Calculated properties

Calculations on ordered Si0.5Sn0.5 [Fm-3m, cubic] with MACE-MPA-0 (machine-learned potential) yield a total energy with respect to the P-3m1 structure of 170.8 meV atom⁻¹. Calculations on BiSe [P21/c, monoclinic] with GGA-PBEsol (remark: doubtful: it includes the strain energy of another functional's geometry) yield a total energy with respect to the P-3m1 structure of 131.5 meV atom⁻¹.